Calculated properties

a V_N–2H complex near the interface of SiO₂ on the polar GaN faces (depth 1.3 Å in the GaN, Ga-polar (0001) face against SiO₂, interface 1) was studied in HISS (remark: one site in one model; the defect moves or rebonds away from this site; includes a wider rearrangement of the stack; its depth differs with its charge; the same calculation in HSE06 missed its lab check), where its (+1/-1) charge transition level above the VBM of GaN equals 3.66 eV.